With ωB97M-V//PBE0-D3(BJ), we obtain for gaseous Ag(iPrCp) a ground-state spin multiplicity of 1.

With ωB97M-V//ωB97X-D3(BJ), we obtain for gaseous IrO (name: iridium monoxide) (remark: a ground state's spin is unsure) a ground-state spin multiplicity of 4.

Calculations on gaseous Ir(MeCp)(CO) (name: carbonyl(methylcyclopentadienyl)iridium) with ωB97M-V//ωB97X-D3(BJ) (remark: a ground state's spin is unsure) yield a ground-state spin multiplicity of 3.

Calculations on gaseous RhF2 with ωB97M-V//PBE0-D3(BJ) yield a ground-state spin multiplicity of 4.

Calculations on gaseous Fe(C6H6)(chd) (chd: 1,3-cyclohexadiene) with ωB97M-V//PBE0-D3(BJ) yield a ground-state spin multiplicity of 1.

Calculations on gaseous Ni(MeCp)H (name: hydrido(methylcyclopentadienyl)nickel) with ωB97M-V//ωB97X-D3(BJ) yield a ground-state spin multiplicity of 3.

With ωB97M-V//ωB97X-D3(BJ), we obtain for gaseous SiCl3 a ground-state spin multiplicity of 2.

Calculations on gaseous MoMe(CO)⁻ (anion of: carbonyl(methyl)molybdenum) with ωB97M-V//ωB97X-D3(BJ) (remark: a ground state's spin is unsure) yield a ground-state spin multiplicity of 5.